First-principles data

## RhCo3Ni2Cu6 (I4/mmm)
DFT-r2SCAN results
density of states within about 0.4 eV of the Fermi level: 0.759 states/eV per atom
spin polarisation near the Fermi level: -56.63 %
elastic constant C11: 188.1 GPa
elastic constant C12: 217.1 GPa
elastic constant C13: 144.0 GPa
elastic constant C33: 220.1 GPa

## NaTbS2 (R-3m)
DFT-r2SCAN results
largest spin moment on one atom: 5.810 μB

## Zr4Fe7Ge6 (Im-3m)
TM results
remark: doubtful
net magnetic moment: 0.28 μB/atom

## rhombohedral Cd₂Zn₅Te₇ (cadmium zinc telluride) (No. 160), under biaxial strain of -0.5% in the (0001) plane
DFT-HSE06 results
computed smallest direct gap: 1.785 eV

## cubic intermetallic Li₂BeSn (No. 216)
SevenNet-0 (machine-learned potential) results
bulk modulus: 66 GPa

## triclinic C₈H₈N₁₈O₈ (No. 2), under biaxial strain of +2% in the (001) plane
SevenNet-0+D3(BJ) (machine-learned potential) results
remark: doubtful: it relaxed to a cell whose proportions differ from the given one's by over 8%
energy relative to the unstrained cell: 0.644 meV/atom
mean in-plane stress, positive in tension: 0.457 GPa

## trigonal intermetallic IrNi₃Cu₂ (No. 164)
DFT-HSE06 results
remark: doubtful
volume: 12.3 Å³/atom

## hexagonal intermetallic LiEuBi (No. 194), cell parameters taken from LiBaBi
MGGAC results
net magnetic moment: 2.33 μB/atom

## MoCrGaC (P-3m1)
PET-OMat-S (machine-learned potential) results
volume: 12.4 Å³/atom

## tetragonal intermetallic Mn₂PbAl (No. 123)
optB86b-vdW results
density of states within about 0.2 eV of the Fermi level: 0.609 states/eV per atom
mean Fermi velocity: 3.654 10⁵ m/s
spin polarisation near the Fermi level: -21.34 %

## L12 Pt₃Al, under biaxial strain of +2% in the (111) plane
DFT-r2SCAN results
computed band gap: 0.00 eV

## monoclinic Ba₂GeS₃ (No. 15)
rSCAN results
mean electron effective mass: 0.62 m_e

## tetragonal Sb₂InSn (No. 123)
PET-OMAD-S (machine-learned potential) results
elastic constant C44: 12.33 GPa
Poisson's ratio (Hill average): 0.320
longitudinal speed of sound in a polycrystal: 3.412 km/s
transverse speed of sound in a polycrystal: 1.757 km/s
elastic Debye temperature: 193.4 K

## orthorhombic VMoB₃ (vanadium molybdenum boride) (No. 38), ordered Amm2 structure with 39% unlike-atom pairs
DFT-r2SCAN results
density: 6.765 g/cm³
mean distance to the nearest neighbour: 1.970 Å
lattice constant a: 6.057 Å
lattice constant b: 3.110 Å
lattice constant c: 18.70 Å

## Ni6Al5Pb (Cmmm)
optB86b-vdW results
computed band gap: 0.00 eV

## fcc indium
WC results
density of states within about 0.2 eV of the Fermi level: 0.435 states/eV per atom
mean Fermi velocity: 14.72 10⁵ m/s